First-principles data

At the r2SCAN ΔSCF on HSE06 geometries level, a Zr atom (bonded to 7 O at 2.02 to 2.31 Å; 2.2 Å from the defect's centre; 6.3 Å into the orthorhombic Hf0.5Zr0.5O2 from the interface) at an O vacancy (charge +2; 5.7 Å into the orthorhombic Hf0.5Zr0.5O2 from the interface) in a stack of interface model of orthorhombic Hf0.5Zr0.5O2(100) on a-SiO2 (remark: atoms' shifts narrowly missed their lab check; one small model of the interface; the alloy is an ordered stand-in; atoms move off their sites; the defect has rebonded away from its first site) shows a core-level Zr 3d binding-energy shift (relative to the mean line inside the orthorhombic Hf0.5Zr0.5O2 without the defect) of 0.44 eV.
At the HSE06 ΔSCF on r2SCAN geometries level, a platinum-for-hafnium substitution in HfZrO4 (space group Pc) (polar orthorhombic phase, Hf and Zr in alternate (001) planes, charge -2, atom: Zr with 7 O at 2.04 to 2.33 Å and 1 Pt at 2.86 Å, 2.9 Å from the defect) (remark: such values missed their lab check, which had only other elements) shows a change in zirconium 3d binding energy from its perfect-crystal value of -0.31 eV.
According to r2SCAN ΔSCF, interstitial oxygen in monoclinic ZrO2 (space group P21/c) (charge +2, atom: Zr with 8 O at 2.05 to 2.29 Å, 2.3 Å from the defect) (remark: such values missed their lab check, which had only other elements) has a change in zirconium 3d binding energy from its perfect-crystal value of 0.64 eV, an initial-state term of ΔE_B(Zr 3d) (defective minus perfect crystal) of 0.64 eV and a final-state relaxation contribution to the Zr 3d BE shift from the perfect-lattice value of 0.00 eV.
According to r2SCAN ΔSCF on HSE06 geometries, a Zr atom (bonded to 8 O at 2.04 to 2.53 Å; 2.1 Å into the amorphous ZrO2 from the interface) in a stack of amorphous ZrO2 on amorphous SiO2 (remark: atoms' shifts narrowly missed their lab check; one small model of the interface) has a Zr 3d BE shift (reference: mean peak position inside the amorphous ZrO2 film) of 0.33 eV.